Calculated properties

BaB2S4 [Cc]
functional: r²SCANh
static permittivity: 9

chalcopyrite ZnSnP2
functional: r²SCAN
static permittivity: 13
measured: static permittivity 10 (chalcopyrite, 300 K)

ZnIn2SnP4 [I-42m, No. 121]
functional: r²SCAN+rVV10
static permittivity: 13

Al4TiO8 [C2/m, No. 12]
functional: r²SCANh
static permittivity: 19

Ca6SnO8 [Fm-3m]
functional: r²SCANh
static permittivity: 11

α-BiB3O6 [C2]
functional: HSE06
static permittivity: 8
measured: static permittivity 12 (α, single crystal, 298 K, component eps11, constant stress)

AgAl3As2Te2 [P-4m2, No. 115]
functional: HSE06
static permittivity: 10

B2 SrO
functional: PBE0
static permittivity: 58
measured: SrO (rocksalt, Fm-3m): static permittivity 13.1